Computed values

## amorphous InGaZnO4 of low density (5.53 g/cm³), O atom (bonded to 1 In and 3 Zn; to 2 In and 2 Zn without the defect; 2.71 Å from the defect) at interstitial H (charge +1; as a hydroxyl; nearest metals Zn at 2.3 Å, Ga at 2.4 Å, Zn at 2.8 Å, Zn at 2.9 Å and Zn at 3.1 Å)
HSE06 on r²SCAN geometries results
remark: such values missed their lab check; a learned potential made the glass; the sign means little, as η is near 1
quadrupole coupling C_Q of ¹⁷O: 3.12 MHz